trigonal Zn<sub>5</sub>HgSe<sub>2</sub>Te<sub>4</sub> (#156) by DD-RSH-CAM => computed VBM–CBM gap 1.51 eV
NaHgTe (C2/m) by optB88-vdW => computed VBM–CBM gap 0.98 eV
rhombohedral ordered Sn<sub>0.25</sub>Ge<sub>0.75</sub> (#166), +1% uniaxial strain along [11-20] by hybrid DFT (HSE06) => computed VBM–CBM gap 0.00 eV
AgGeBi (P3m1), on the lattice of AuGeBi by AM05 => computed VBM–CBM gap 0.00 eV
CdTa2O6 (C2/m) by hybrid DFT (HSE06) => computed VBM–CBM gap 5.45 eV
orthorhombic TaLuN<sub>2</sub>O (#26), on the lattice of LaTaN2O by DFT-PBEsol => computed VBM–CBM gap 1.25 eV
cubic AlNaRb<sub>2</sub>Cl<sub>6</sub> (#225) by evGW0@r²SCAN => computed VBM–CBM gap 7.74 eV
orthorhombic Sc<sub>2</sub>S<sub>2</sub>Se (#71), +2% uniaxial strain along [001] by hybrid DFT (HSE06) => computed VBM–CBM gap 2.15 eV